DFT results

DFT-PBE run on Al₃Ga₃As₅Sb (P3m1), (101̄0) in-plane biaxial strain of -3% finished: energy relative to the unstrained structure = 18.53 meV atom⁻¹, average in-plane stress (tensile positive) = -4.104 GPa
PET-OMAD-S (machine-learned potential) run on GeSi2N4 (Pm), -3.6% biaxial strain in the (100) plane finished: energy relative to the unstrained structure = 37.57 meV atom⁻¹, average in-plane stress (tensile positive) = -15.50 GPa
Stillinger-Weber (force field) run on cubic ZnS, (001) in-plane biaxial strain of -1.2% finished: energy relative to the unstrained structure = 1.698 meV atom⁻¹, average in-plane stress (tensile positive) = -1.216 GPa
SevenNet-l3i5 (machine-learned potential) run on VNbWSi₆ (P2), uniaxial strain ε = -2.4% along [001] finished: energy relative to the unstrained structure = 4.932 meV atom⁻¹, uniaxial stress (tension positive) = -4.892 GPa